C-doped stepped Ir(211) (one dopant atom on the Ir site 4.6 Å below the surface), C relaxes off the site | BEEF-vdW on rescaled rev-vdW-DF2 geometries (remark: the same calculation in rev-vdW-DF2 missed its lab check on pure metals) | substitutional incorporation energy (C supplied by gaseous CH4 minus 2 H2, displaced Ir going to crystalline Ir) 4.25 eV
hydrogen-terminated germanium (111) with one Ge-H bond per top-layer atom, etch step (*Ge)SiHF2 + HF(g) → *GeH + SiHF3(g) (HF breaking the last Si-Ge back bond), 1.25 nm² cell | HSE06-D3(BJ)//r2SCAN+rVV10 with a CCSD(T) cluster correction (remark: not checked against measurements) | ΔE_ads prior to reaction (< 0 when bound) -0.21 eV | energy of reaction for infinitely separated reactants and products -1.28 eV | reaction energy ΔEr (free reactants to adsorbed products, desorption excluded) -1.45 eV | desorption energy of the gas-phase product 0.18 eV